1. MgSn₂O₅ (Cmcm): MACE-MPA-0 (machine-learned potential) energy of formation -2.06 eV per atom
2. InSc3O6 (R3): PBEsol energy of formation -3.12 eV per atom
3. TiVO₃ (R3c): LDA (remark: doubtful: it includes the strain energy of another functional's geometry) energy of formation -2.96 eV per atom
4. Sn₂Ge₅C (R3m): r2SCAN+rVV10 (remark: doubtful: it includes the strain energy of another functional's geometry) energy of formation 0.31 eV per atom
5. Co₃Ni₂Si₁₀ (C2/m): r²SCAN energy of formation -0.43 eV per atom
6. ReSeTe (P-6m2): r2SCAN+rVV10 (remark: doubtful: it includes the strain energy of another functional's geometry) energy of formation 0.06 eV per atom
7. Pb2HfZrO6 (Fm-3m): PBEsol energy of formation -2.51 eV per atom
8. MnFe₃ (R3̄m): PBE (remark: doubtful: it includes the strain energy of another functional's geometry) energy of formation 0.09 eV per atom
9. In₆GeS (P6̄m2): PBEsol (remark: doubtful: it includes the strain energy of another functional's geometry) energy of formation 0.12 eV per atom
10. Mn₂Sb (P6̄2m): optB86b-vdW (remark: doubtful: it includes the strain energy of another functional's geometry) energy of formation 0.25 eV per atom [expt.: Mn2Sb (P4/nmm): formation enthalpy -7.8 kcal/mol (298 K)]
11. Y₃TiO₆ (P6̄2m): PBEsol energy of formation -3.27 eV per atom
12. Au4PbSiP2Bi2 (Amm2): PBEsol energy of formation 0.27 eV per atom
13. KZn₂Al₂ (I4/mmm): r2SCAN+D3(BJ) (remark: doubtful: it includes the strain energy of another functional's geometry) energy of formation 0.12 eV per atom
14. Ga₂SeS (P6̄m2): r2SCAN+D3(BJ) (remark: doubtful: it includes the strain energy of another functional's geometry) energy of formation -0.75 eV per atom
15. Zn₃Bi₂ (Pn3̄m): PBE (remark: doubtful: it includes the strain energy of another functional's geometry) energy of formation 0.27 eV per atom
16. Gd2Ge3N4O3 (P-421m): PBE+U energy of formation -1.63 eV per atom
17. WMo₃Se₃Te₅ (P3m1): rev-vdW-DF2 energy of formation -0.36 eV per atom
18. SnGePbSiO₈ (Imm2): r²SCAN energy of formation -1.74 eV per atom
19. Sr3ScCoO6 (R-3c): PBE+U energy of formation -2.97 eV per atom
20. PbSiGe₂ (R3m): PBEsol energy of formation 0.23 eV per atom
21. CoAgCu₂ (Pmm2): LDA (remark: doubtful: it includes the strain energy of another functional's geometry) energy of formation 0.28 eV per atom
22. CaNi₂Se₄ (Fd3̄m): r²SCAN (remark: doubtful: it includes the strain energy of another functional's geometry) energy of formation -0.61 eV per atom
23. CdInGe (F4̄3m): PET-OMAD-S (machine-learned potential) energy of formation 0.13 eV per atom
24. MoWSe₄ (P3̄m1): PET-OMat-S (machine-learned potential) (remark: doubtful: it includes the strain energy of another functional's geometry) energy of formation -0.59 eV per atom